DFT results

hydroxylated α-cristobalite SiO2(101) (single silanols, 4.9 OH/nm²), band of the antisymmetric C-H stretch of CH3 bonded to C (2 modes per cell) at the reacting site before the step O-Hf(NEtMe)(OH)2* + H2O → O-Hf(OH)3* + HNEtMe (earlier: Hf(NEtMe)4 binds at O-H and loses NEtMe as HNEtMe, then H2O replaces the grafted group's NEtMe with OH, releasing HNEtMe (twice)), 1.6 nm² per periodic cell by DFT-PBEsol (remark: such values missed their lab check in r2SCAN+rVV10) → mean harmonic wavenumber weighted by IR intensity 3034 cm^-1